Simulation summary

Task: estimate the DFT (r2SCAN) result for triclinic SrLaCuTe₃ (space group P1̄).
Answer: theoretical largest energy gap near the Fermi level 0.669 eV and theoretical occupied-unoccupied gap 0.669 eV